According to transition-state theory on rev-vdW-DF2//r2SCAN+rVV10, the reaction O-InEt2* + O3 → O-InEt(OOOEt)* (oxidant's insertion; following O-H* + InEt3 → O-InEt2* + C2H6; the grafted In is bonded to one O and one OH of the surface) on OH-terminated α-cristobalite SiO₂(101), 4.9 single SiOH/nm² (1.63 nm² cell) (remark: not checked against measurements; an electron probably moves on adsorption; its electronic state is in doubt; one determinant describes ozone poorly; the surface has already gained unpaired spins) has a log10(k/s⁻¹) from the adsorbed state at 100 °C of 11.7, a log10(k/s⁻¹) from the adsorbed state at 200 °C of 11.8, a log10(k/s⁻¹) from the adsorbed state at 300 °C of 11.9 and a log10(k/s⁻¹) from the adsorbed state at 400 °C of 12.0.